Simulation summary

DFT (r2SCAN) predicts that the recoil ejection of SiBr from the surface of initially bare Si(100), with buckled dimers (p(2×2)), then modified (added HBr: 3.4 per nm²) (kick along the outward normal to the group SiBr as a whole, which has 3 Si-Si bonds to the surface and whose Si lies 2.07 Å below the highest atom, 1.18 nm² cell at 0 K) has a mean d_Si-Si to the surface prior to the kick of 2.37 Å, an intra-group Si-Br bond length in the unkicked structure of 2.24 Å and a summed Bader atomic charges of the moiety before the momentum kick of -0.15 e.